diamond cubic Si [Fd-3m], Bi on Si's site next to interstitial N, charge +2, atom: Bi with 4 Si at 2.64 to 2.77 Å, part of the defect | HSE06 ΔSCF on r2SCAN geometries (remark: such values missed their lab check, which had only other elements; one k-point can split like atoms by about 0.3 eV; the frozen core may make Bi's shifts too large) | Bi 4f core-level shift with respect to Bi_Si in the +1 charge state: 0.30 eV